Calculated properties

r2SCAN+rVV10 run on (111)-oriented Sc₅Ge₂ surface in C2/c, No. 15 finished: E_surf = 1.48 J/m²